Computed values

strained cells' stresses (r²SCAN+rVV10) gives FeSbSe (P21/c) a P-wave modulus (AMSET input) of 248 GPa.
r²SCAN+rVV10, for the best-conducting or the mean polarisation gives Ti2Cu3 intermetallic (P4/nmm) (remark: above a zero of ε1 at 0.66 eV that is too damped to count) a first plasmon energy E_p (best-conducting or mean polarisation) of 14.42 eV.
r²SCAN, for the best-conducting or the mean polarisation gives Zr5VSb2 (zirconium vanadium antimonide) (I4/mcm) (remark: above a zero of ε1 at 2.26 eV that is too damped to count) a first plasmon energy E_p (best-conducting or mean polarisation) of 17.40 eV.
DFT-r2SCAN gives the (112) facet of Cu5Zn2Ge (copper zinc germanide) (I4/mmm) a specific surface energy of 1.31 J m⁻².
r²SCAN+rVV10 predicts that Y2CuGe3 (yttrium copper germanide) (P6/mmm) has a volume per atom of 19.7 Å³ per atom.
Meep, on r²SCAN+rVV10 with the gap of HSE06 gives RbPbAsO4 (P2_1/m) a metalens zone efficiency at 365 nm of 54.1 %.
r²SCAN+rVV10 predicts that the (101) facet of Zr3In intermetallic (P4/mmm) has a specific surface energy of 1.81 J m⁻².
r²SCAN+rVV10 predicts that the B20 RuGe (221) surface (remark: may be polar) has a specific surface energy of 2.23 J m⁻².